Task: estimate the SOGGA result for Hf2TiTe6 (C2/m) (+2% biaxial strain in the (100) plane, other dimensions held).
Answer: electronic DOS in a window of about ±0.2 eV centered on the Fermi energy 0.343 states/eV per atom

Task: estimate the AM05 result for Ru8Ga (I4/mmm) (on the lattice of Cu8Ga).
Answer: electronic DOS in a window of about ±0.2 eV centered on the Fermi energy 0.698 states/eV per atom